First-principles data

compound, symmetry, case, functional, remark, result
MnNb2S4Se2, "P3m1, no. 156", ISPIN = 1, DFT-LDA, -, calculated band gap 0.00 eV
In3AlP3As, "P3m1, no. 156", (0001) plane strained biaxially by -0.75%, PET-MAD-S 1.6+D3(BJ) (machine-learned potential), -, volume 24.4 Å³ per atom
Rb2UO4, "Cmmm, no. 65", -, r2SCAN+D4, -, hole mass (harmonic mean over directions) 3.176 m_e
Ta5Ru, "C2/m, no. 12", (001) plane strained biaxially by -1.5%, DFT (r2SCAN), -, volume 16.9 Å³ per atom
In2Al3P5, R3m, -, TPSS, -, calculated band gap 1.16 eV
Sr4SiGe3, "Cm, no. 8", -, DFT (PBEsol), -, bulk modulus 44 GPa
LaPtPb2Si, "I4mm, no. 107", uniaxial strain ∥ [110]: +1.2%, HSE12, -, calculated band gap 0.00 eV
Pb4Ge3Sn, Cmm2, -, DFT (PBEsol), -, energy of formation 0.26 eV per atom
CdMg2ZnS4, "P3m1, no. 156", -, DFT (r2SCAN), -, calculated smallest direct gap 2.444 eV
AgAuBi8, "C222, no. 21", lattice fixed to that of AgAuSn8, DFT-LDA, doubtful, density of states within about 0.2 eV of the Fermi level 0.458 states/eV per atom
Ru3Ir4, "I4/mmm, no. 139", -, DFT (PBEsol), -, volume 13.8 Å³ per atom
Mg2CdI6, "C2/m, no. 12", at a pressure of 4 GPa, HSE06+D3, -, calculated band gap 3.14 eV